{"compound": "As1 Ga1", "system": "Au_Ga, charge +1, spin 3/2, about C3v symmetry, nucleus: As with 3 Ga at 2.46 to 2.47 Å and 1 Au at 2.53 Å, 2.53 Å from the atom with the most spin", "method": "PBEsol on HSE06 geometries", "remark": "the ground state is unsure; not a gapped ground state in this method; the isotropic part lacks core polarization; in a test radical the isotropic part was over 25% off the all-electron value", "A_iso(⁷⁵As) [MHz]": 38.8, "⁷⁵As anisotropic hyperfine constant b (A∥ = a + 2b) [MHz]": 26.0}